| Formula | Space group | Theory | Average distance between N and its 6 nearest neighbours [Å] | Average distance between C and its 6 nearest neighbours [Å] |
|---|---|---|---|---|
| ZrHf5C5N | #8 | GGA-PBE | 2.330 | 2.319 |